- regular Si-O bond near the interface of SiO2 on the polar faces of Al0.25Ga0.75N, 1.6 Å into the amorphous SiO2 from interface 1, the metal face, (0001), of Al0.25Ga0.75N against SiO2, total charge 0, reaction: Si-O + HF → Si-F + H-O: HISS (remark: one path at one site in one model; may include a change elsewhere in the stack; not checked against measurements) formation energy of the initial state from the neutral site and gas-phase HF -0.61 eV, ΔE_TS vs. neutral site + HF(g) 1.04 eV, energy of the final state with respect to the neutral site plus free HF -1.94 eV
- an O vacancy near the interface of SiO2 on Si0.5Ge0.5(001) strained to Si, 2.0 Å into the amorphous SiO2 from interface 1, total charge 0, reaction: Si-Si + HF → Si-F + H-Si: r2SCAN+rVV10 (remark: one path at one site in one model; an end point may not be fully relaxed; not checked against measurements) formation energy of the initial state from the neutral site and gas-phase HF -0.38 eV